Simulation summary

formula & space group & case & functional & remark & result \\
\hline
Mg2HfIn & P4/mmm & - & BEEF-vdW & - & density of states within about 0.4 eV of the Fermi level 0.464 states/eV per atom \\
Al3AsSb2 & P6_3mc & (10-10) facet, 3.7 Å film & HSE & - & ionization potential 5.6 eV \\
GaAl3As3Sb & P3m1 & (11-20) surface, 4.1 Å film & HISS & - & computed band gap 2.7 eV \\
GaCu2Y3Mg3 & P-62m & (10-10) facet, 12.9 Å film & HISS & - & work function 3.1 eV \\
HfV2MgO6 & R3 & neutral Va(O) defect (site 1 of 2), 40-atom cell & HSEsol & doubtful & computed widest gap near the Fermi level 0.927 eV \\
LaIr2Ge2 & P4/nmm & (100) surface, 8.5 Å film & optB88-vdW & - & density of states within about 0.2 eV of the Fermi level 0.502 states/eV per atom \\
Ge2Sn2Se3Te & Amm2 & - & r²SCAN+rVV10 & - & volume 26 Å³/atom \\
NbTi3Zr3N7 & Cm & O(N) defect (site 1 of 7), 1 in 21 & MACE-MPA-0 (machine-learned potential) & - & substitution energy -1.8 eV \\
Ni3CoSi8 & Fmmm & neutral Co(Si) defect, 24-atom cell, from the pure elements & r²SCAN & - & formation energy 0.8 eV \\
CoCa2O3 & Immm & - & HSE & - & largest spin moment on one atom 0.983 μB \\
Sn5Ge9 & Imm2 & In(Sn) defect (site 3 of 5), 1 in 10 & r²SCAN & - & lattice constant a 4.219 Å; lattice constant b 4.237 Å; lattice constant c 42.39 Å; mean distance from the doped site to its 4 nearest neighbours 2.621 Å; change in volume per atom -0.112 % \\
IrCs3F6 & C2/m & (010) facet, 12.8 Å film & HSE & - & computed smallest direct gap 3.444 eV \\
Re2S3Se & P-1 & - & DFT-LDA & - & electron effective mass 0.62 m_e \\
CrW2V5 & I4/mmm & - & HSE & - & density of states within about 0.4 eV of the Fermi level 0.875 states/eV per atom \\
Ag2GeS2Te & Imm2 & - & SevenNet-0 (machine-learned potential) & - & volume 26 Å³/atom \\
IrFr4O4 & C2/m & neutral Va(Fr) defect (4-fold site), 36-atom cell & r²SCAN & not the ground state & net spin moment of the cell 11 μB; largest spin moment on one atom 1.298 μB \\